pristine TiN(100), reaction [CH3O]* + Ru(EtCp)(dmpd) → dmpd* + [CH3O]Ru(EtCp) (Ru(EtCp)(dmpd) = (2,4-dimethylpentadienyl)(ethylcyclopentadienyl)ruthenium) at a full inhibitor layer of trimethoxy(propyl)silane (bound by Si(nPr)(OMe)3 → SiC5H13O2* + CH3O*; 1.7 per nm²), less one molecule per cell,, cell footprint 1.78 nm², gas pressure set to 10 Pa
functional: transition-state theory on optB88-vdW//r²SCAN+rVV10
remark: not checked against measurements; from a constrained structure, not a true saddle; its electronic state is in doubt; with estimated vibrations
log10 of the net rate per site in s⁻¹, ignoring competing reactions (150 °C): -19.0
log10 of the net rate per site in s⁻¹, ignoring competing reactions (250 °C): -15.0
log10 of the net rate per site in s⁻¹, ignoring competing reactions (350 °C): -12.3

a-HfO₂ slab with 6.7 surface OH per nm², reaction [C6H5N]H* + Hf(OtBu)4 → [C6H5N]Hf(OtBu)3* + tBuOH (Hf(OtBu)4 = tetrakis(tert-butoxo)hafnium) at a full inhibitor layer of aniline (bound by aniline + OH* → C6H6N* + H2O; 4.2 per nm²), cell footprint 1.19 nm², gas pressure set to 10 Pa
functional: transition-state theory on r²SCAN+rVV10
remark: not checked against measurements; crowded by its periodic images; from a constrained structure, not a true saddle; one patch of a glass that a learned potential made; the products lie above the transition state; with estimated vibrations
log10 of the net rate per site in s⁻¹, ignoring competing reactions (150 °C): -30.6
log10 of the net rate per site in s⁻¹, ignoring competing reactions (250 °C): -26.3
log10 of the net rate per site in s⁻¹, ignoring competing reactions (350 °C): -23.4

a-Si₃N₄ slab terminated by NH₂ (4.3 nm⁻²) and NH (4.3 nm⁻²), reaction [C11H19O2]* + MoCl5 → Cl* + [C11H19O2]MoCl4 at a full inhibitor layer of 2,2,6,6-tetramethyl-3,5-heptanedione (enol) (bound by Hthd + NH2* → C11H19O2* + NH3; 1.7 per nm²), less one molecule per cell,, cell footprint 1.16 nm², gas pressure set to 10 Pa
functional: transition-state theory on r²SCAN+rVV10
remark: not checked against measurements; a higher saddle may lie on the way; from a constrained structure, not a true saddle; its edge-sharing tetrahedra may be unusually reactive; its electronic state is in doubt; one patch of a glass that a learned potential made; the adsorbed precursor is ionized, so this holds only at about one per cell; the reference layer relaxed to a lower form; the slab has a lower form; with estimated vibrations
log10 of the net rate per site in s⁻¹, ignoring competing reactions (250 °C): -26.7
log10 of the net rate per site in s⁻¹, ignoring competing reactions (400 °C): -21.3
log10 of the net rate per site in s⁻¹, ignoring competing reactions (550 °C): -17.8

amorphous SiO2 with 4.1 OH per nm², reaction O-H* + MoO2Cl2 → O-MoO2Cl* + HCl at a full inhibitor layer of aniline (bound by aniline + OH* → C6H6N* + H2O; 3.4 per nm²), less one molecule per cell,, 1.45 nm² cell, gas at 10 Pa
functional: transition-state theory on rev-vdW-DF2//r²SCAN+rVV10
remark: not checked against measurements; one patch of a glass that a learned potential made; the slab has a lower form; with estimated vibrations
log10 of the net rate per site in s⁻¹, ignoring competing reactions (250 °C): -4.7
log10 of the net rate per site in s⁻¹, ignoring competing reactions (400 °C): -3.7
log10 of the net rate per site in s⁻¹, ignoring competing reactions (550 °C): -3.0

bare W(110), reaction Hf(NMe2)4 → C8H23HfN4* + H* (by C-H scission; Hf(NMe2)4 = tetrakis(dimethylamido)hafnium) at a full inhibitor layer of trimethylamine (bound by NMe3 → C3H8N* + ½ H2; 3.4 per nm²), 1.48 nm² cell, gas at 10 Pa
functional: transition-state theory on r²SCAN+rVV10
remark: not checked against measurements; an unconfirmed saddle; assumes that the H is carried off; the inhibitors move aside, over an unknown barrier; with estimated vibrations
log10 of the net rate per site in s⁻¹, ignoring competing reactions (150 °C): -8.2
log10 of the net rate per site in s⁻¹, ignoring competing reactions (250 °C): -8.0
log10 of the net rate per site in s⁻¹, ignoring competing reactions (350 °C): -7.8

a-Al₂O₃ slab with 7.2 surface OH per nm², reaction MoCl5 → MoCl4* + Cl* at a full inhibitor layer of methanesulfonic acid (bound by MeSO3H + OH* → CH3SO3* + H2O; 3.6 per nm²), cell footprint 1.11 nm², gas pressure set to 10 Pa
functional: transition-state theory on optB88-vdW//r²SCAN+rVV10
remark: not checked against measurements; a surface atom is drawn up, over an unknown barrier; one patch of a glass that a learned potential made; the product can fall back, so it assumes a further step that takes 1 s; the slab has a lower form; with estimated vibrations
log10 of the net rate per site in s⁻¹, ignoring competing reactions (250 °C): -17.7
log10 of the net rate per site in s⁻¹, ignoring competing reactions (400 °C): -14.4
log10 of the net rate per site in s⁻¹, ignoring competing reactions (550 °C): -13.8

bare Ru(0001) slab, reaction Ru(tmm)(CO)3 → Ru(tmm)(CO)3* (between the inhibitors; Ru(tmm)(CO)3 = tricarbonyl(trimethylenemethane)ruthenium) at a full inhibitor layer of pivalic acid (bound by tBuCOOH → C5H9O2* + ½ H2; 3.8 per nm²), less one molecule per cell,, cell footprint 1.57 nm², gas pressure set to 10 Pa
functional: transition-state theory on optB88-vdW//r²SCAN+rVV10
remark: not checked against measurements; from a constrained structure, not a true saddle; the inhibitors move aside, over an unknown barrier; the top may be a constrained point on the way into the layer; with estimated vibrations
log10 of the net rate per site in s⁻¹, ignoring competing reactions (150 °C): -2.8
log10 of the net rate per site in s⁻¹, ignoring competing reactions (250 °C): -2.6
log10 of the net rate per site in s⁻¹, ignoring competing reactions (350 °C): -2.4

bare Cu(111), reaction Hf(NMe2)4 → C8H23HfN4* + H* (by C-H scission; Hf(NMe2)4 = tetrakis(dimethylamido)hafnium) at a full inhibitor layer of diethyl sulfide (bound by Et2S → C4H9S* + ½ H2; 2.7 per nm²), 1.48 nm² cell, gas at 10 Pa
functional: transition-state theory on optB88-vdW//r²SCAN+rVV10
remark: not checked against measurements; a product has no bond to the surface, and might desorb; assumes that the H is carried off; the inhibitors move aside, over an unknown barrier; with estimated vibrations
log10 of the net rate per site in s⁻¹, ignoring competing reactions (150 °C): -16.0
log10 of the net rate per site in s⁻¹, ignoring competing reactions (250 °C): -13.9
log10 of the net rate per site in s⁻¹, ignoring competing reactions (350 °C): -12.5

bare Mo(110) slab, reaction [C5H7O2]* + MoCp2H2 → H* + [C5H7O2]MoH(C5H5)2* (MoCp2H2 = bis(cyclopentadienyl)dihydridomolybdenum) at a full inhibitor layer of acetylacetone (enol) (bound by Hacac → C5H7O2* + ½ H2; 3.3 per nm²), cell footprint 1.54 nm², gas pressure set to 10 Pa
functional: transition-state theory on r²SCAN+rVV10
remark: not checked against measurements; from a constrained structure, not a true saddle; its electronic state is in doubt; the final products' energy is unknown; with estimated vibrations
log10 of the net rate per site in s⁻¹, ignoring competing reactions (150 °C): -70.3
log10 of the net rate per site in s⁻¹, ignoring competing reactions (250 °C): -57.1
log10 of the net rate per site in s⁻¹, ignoring competing reactions (350 °C): -48.1

native oxide of molybdenum, modeled as amorphous MoO₃ with 4.1 OH per nm², reaction [C2H5O]* + MoCl5 → Cl* + [C2H5O]MoCl4 at a full inhibitor layer of ethanol (bound by EtOH + OH* → C2H5O* + H2O; 3.4 per nm²), cell footprint 1.46 nm², gas pressure set to 10 Pa
functional: transition-state theory on optB88-vdW//r²SCAN+rVV10
remark: not checked against measurements; from a constrained structure, not a true saddle; in the adsorbed product the ligand only bridges to the surface; one patch of a glass that a learned potential made; the products lie above the transition state; with estimated vibrations
log10 of the net rate per site in s⁻¹, ignoring competing reactions (250 °C): 4.1
log10 of the net rate per site in s⁻¹, ignoring competing reactions (400 °C): 4.1
log10 of the net rate per site in s⁻¹, ignoring competing reactions (550 °C): 3.9